Computed values

Ba3SrAg4Se6 (Cm, no. 8)
functional: LDA
remark: doubtful: it includes the strain energy of another functional's geometry
ΔH_mix relative to Ba2Ag2Se3 (C2/m) and Sr2Ag2Se3 (C2/m): -6.475 meV atom⁻¹